Calculated properties

Calculations on Ag3SnSe2S2 (C2) with r2SCAN+rVV10 yield a resistivity times mean free path along worst axis of 28.0 ×10⁻¹⁶ Ω m².
Calculations on MgPd6Sb2 (C2/m) with DFT (r2SCAN) yield a states at Fermi level with spin-orbit coupling of 0.39 per eV per atom.
Calculations on C11H13N3O8 (P-1) with r2SCAN+rVV10 yield a mean Bader basin volume (C) of 7.0 Å³, a mean Bader basin volume (H) of 4.1 Å³, a mean Bader basin volume (O) of 16.8 Å³ and a mean Bader basin volume (N) of 15.3 Å³.
Calculations on Na4V2(PO4)3 (Cc) with hybrid DFT (HSE06) yield a sizes of the largest moments within atomic spheres (V) of 1.92 μB.
With DFT (r2SCAN), we obtain for Y4Mg3Ni (P4/mmm) a field gradient Vzz (Ni) of -0.57 ×10²¹ V/m², a field gradient's asymmetry (Ni) of 0.00, a quadrupole coupling size (Ni) of 2.23 MHz and a highest NQR line (Ni) of 1.11 MHz.
Calculations on CsClF2 (Pnnm) with DFT (r2SCAN) yield a volume of 26.4 Å³ per atom.
With DFT (r2SCAN), we obtain for YRhB4 (Pbam) a mean Bader charge (Y) of 1.82 e, a mean Bader charge (Rh) of -0.16 e and a mean Bader charge (B) of -0.42 e.
Calculations on Sc6Ga2CN (Fm-3m) with DFT (r2SCAN) yield a unscreened plasma energy of free electrons of 2.37 eV, a lowest plasmon of 0.51 eV, an interband onset of 0.81 eV, a width of clear window above plasmon of 0.30 eV, a sunlight absorbed by an opaque piece of 53 % and a daylight through a 10 nm film of 23 %.
Calculations on Cu4BiP10 (R3m) with DFT (r2SCAN) yield a reflectance (450 nm) of 41 %, a reflectance (550 nm) of 38 %, a reflectance (633 nm) of 39 % and a reflectance (650 nm) of 39 %.
Calculations on Gd4NS3Cl3 (P6_3mc) with DFT (r2SCAN) yield an energy above hull of 0.0 meV/atom, a cohesive energy of 5.45 eV/atom and a density of 5.80 g/cm³.
With DFT (r2SCAN), we obtain for Pd3Pt3Zn2 (Pmmm) an elastic constant (C11) of 241 GPa, an elastic constant (C12) of 176 GPa, an elastic constant (C13) of 191 GPa, an elastic constant (C22) of 234 GPa, an elastic constant (C23) of 182 GPa and an elastic constant (C33) of 245 GPa.
With r2SCAN+U, we obtain for NiGeTeO6 (P-31c) a shear modulus of 82.5 GPa, a Young's modulus of 211 GPa, a Poisson ratio of 0.28, a density of 6.19 g/cm³, a hydrostatic bulk modulus of 150 GPa and a universal anisotropy index of 0.48.
With r2SCAN+U, we obtain for KMgFe(PO4)2 (P2_1/c) a hole mass (along b) of 7.8 m_e and a hole mass (at 2° from c) of 17 m_e.
Calculations on Ca2MgZn2 (Immm) with DFT (r2SCAN) yield an interband ε2 (0.5 eV) of 115, an interband ε2 (0.75 eV) of 61, an interband ε2 (1 eV) of 28, an interband ε2 (1.25 eV) of 16, an interband ε2 (1.5 eV) of 12 and an interband ε2 (2 eV) of 6.3.
Calculations on Ni2RhS4 (Imma) with DFT (r2SCAN) yield a Curie temperature of 79 K, a mean field temperature of 121 K, a Curie Weiss temperature of -124 K, a magnon bandwidth of 297 meV, a spin wave stiffness of 822 meV Å² and an exchange stiffness of 0.81 pJ/m.
Calculations on CaSc2VO6 (P1) with r2SCAN+U yield a mean electron mass of 13.00 electron masses.